First-principles data

a single F adatom on Ir(100) by RPBE (remark: the same calculation in r2SCAN+rVV10 missed its lab check on barriers) -> minimum activation energy for surface diffusion by hopping 0.134 eV
P42/nmc tetragonal ZrO2, Ca on 6.25% of cation sites, compensating O vacancies on 3.12% of O sites, epitaxially strained to the (111) plane of the polar phase at 0% biaxial strain, in its own lowest-energy orientation, single Zr30Ca2O62 SQS by r2SCAN+rVV10 (remark: not checked against measurements) -> mean high-frequency relative permittivity 4.97